We ran PBEsol at r2SCAN's lattice on B at the Si position paired with N on the O site in sinoite (disilicon dinitride oxide) (charge +2, C1 symmetry, local vibrational mode: the highest of 2, shared by the defect's B and N) (remark: its lab check passed, but had no case like this; the ground state's spin is unsure) and found that its harmonic vibrational wavenumber is 1455 cm-1. We ran r2SCAN molecular dynamics on the recoil ejection of HfF from the surface of fluorinated monoclinic HfO2(001), with 7.6 bridging F per nm² (kick along the outward normal to the group HfF as a whole with ligands that it shared with its neighbours, which has 4 Hf-O, 1 Hf-F and 1 F-Hf bonds to the surface and whose Hf lies 1.13 Å below the highest atom, 1.06 nm² cell at 0 K, one trajectory after a recoil of 14.26 eV, the departing fragment being the kicked atoms with any ligands that hung on them, less any that have broken away) (remark: may be off, as the trajectory didn't conserve energy well) and found that its sum of the atomic-sphere magnetic moments of the departing fragment at 184.87 fs is 0.00 μ_B and its sum of the atomic-sphere magnetic moments of the departing fragment at 247.78 fs is 0.00 μ_B. When S at the O position paired with Na at an interstitial site in alpha-quartz silica (space group P3221) (charge 0, spin 1/2, about C1 symmetry, nucleus: O with 2 Si at 1.59 to 1.73 Å and 1 Na at 2.48 Å, 1.73 Å from the atom with the most spin) is calculated with HSE06, the smallest-magnitude principal value of the ¹⁷O hyperfine tensor is -95.3 MHz, the ¹⁷O principal hyperfine coupling constant (middle by magnitude) is -97.1 MHz, the largest-magnitude principal value of the ¹⁷O hyperfine tensor is -150 MHz and the A_iso^core(¹⁷O) is 12.6 MHz. When ZnTe (F-43m) with Li on 1.56% of the Zn sites (2.8×10²⁰ cm⁻³) (periodic array of neutral dopants, at the undoped r2SCAN+rVV10 lattice, no spin-orbit coupling) is calculated with TASK on r2SCAN geometries (remark: not checked against measurements), the Fermi velocity relative to that of the undoped band, corrected for supercell zone folding is 0.97, the spectral weight of the unfolded band at the Fermi surface is 96 %, the site-projected band weight on Li (Fermi surface) is 0.2 % and the host band weight on the substitution site before doping (at the Fermi surface) is 0.3 %. We ran r²SCAN on an O atom (bonded to 3 In and 1 Zn; 2.84 Å from the defect) at an O vacancy holding one H (charge -1; as H on metal; the missing O was bonded to 4 In; nearest metals In at 1.7 Å, In at 1.8 Å, In at 2.2 Å, In at 2.4 Å and Zn at 3.2 Å) in In-Ga-Zn oxide (amorphous, 5:1:3 metal atomic ratio) (remark: not checked against measurements; a learned potential made the glass; it may ionize in a larger cell; metals trap two of the electrons, and in HSE06 such forms are almost never as stable as charge +1; without the cell's charged background, about 0.2 eV higher per unit of positive charge; with the core hole its sign may differ) and found that its initial-state O 1s core-level binding energy shift relative to the O average in the defect-free film is 0.13 eV and its initial-state chemical shift of the O 1s XPS binding energy from the same atom's defect-free value is 0.03 eV. When an O atom (bonded to 2 In and 1 Zn at 1.89 to 2.12 Å) in a-In-Zn-O (cation ratio In:Zn = 1:1) (melt-quench model no. 6, without defects) is calculated with LAK on r2SCAN geometries (remark: such values missed their lab check; a learned potential made the glass), the ¹⁷O QCC (C_Q) is 3.80 MHz. We ran r²SCAN on interstitial H near the interface of amorphous Al2O3 on β-Ga2O3(-201) (4.3 Å into the β-Ga2O3 from interface 1, bonded to 1 O at charge +1, bonded to 2 Ga at charge -1) (remark: one site in one model; one charge is only metastable; the same calculation in HSE06 missed its lab check) and found that its thermodynamic transition level ε(+1/-1) relative to the β-Ga2O3 VBM is 3.43 eV. When Re diffusion via vacancies in iridium monosilicide (IrSi) (space group Pnma) (replacing iridium, paired with an iridium vacancy, b the shortest and c the longest axis) is calculated with r²SCAN, the Q_Bader(Re), lowest-energy state is -0.36 e, the magnetic moment of the rhenium atom in the minimum-energy configuration is 0 μ_B, the ΔV_rel (ground state) is -4.0 Å3, the minimum Re-Si distance in the ground state is 2.42 Å and the minimum Re-Ir distance in the ground state is 2.83 Å.